PBEsol+U gives neutral O in an interstitial position (O_i) in alpha-elemental chromium (32-atom cell) an electronic density of states near the Fermi level (within about 0.4 eV) of 0.711 states/eV per atom.
WC predicts that Ga2AuBa(001) [Cmcm, no. 63] (3.6 Å film) (remark: doubtful: it includes the strain energy of another functional's geometry) has a surface formation energy of 0.98 J/m2.